Calculated properties

- CrTiBa2O6 in P4/mmm: DFT (PBE) E_f -2.72 eV/atom
- cubic rubidium hexaiodostannate: DFT (PBEsol) E_f -1.09 eV/atom
- silicon dioxide in I4/mmm: DFT (PBEsol) E_f -2.86 eV/atom [measured: SiO2 (alpha, P3121): formation enthalpy = -910.94 kJ/mol (298 K)]
- CoNiCu in Fmm2: PET-OMat-S (machine-learned potential) E_f 0.12 eV/atom
- GeInSbS4 in I-4m2: DFT (PBEsol) E_f -0.30 eV/atom
- Cd2SSe in P4/mmm: DFT (PBEsol) E_f -0.50 eV/atom
- Zr2Si4CGe5 in P3m1: DFT (PBE) E_f 0.28 eV/atom
- Ta2HfC2Si in P3m1: PET-OMat-S (machine-learned potential) E_f -0.61 eV/atom
- ordered NiGa0.4Al0.6 in P4/mmm: DFT (PBEsol) (remark: doubtful: it includes the strain energy of another functional's geometry) E_f -0.57 eV/atom
- ordered W0.5Mo0.5Se1.75Te0.25 in P3m1: PET-MAD-S 1.6+D3(BJ) (machine-learned potential) E_f -0.62 eV/atom
- half-Heusler SnAuSc: DFT (r2SCAN) E_f -0.87 eV/atom
- ordered CuAlS1.5Se0.5 in C2: PET-MAD-S 1.6+D3(BJ) (machine-learned potential) E_f -0.95 eV/atom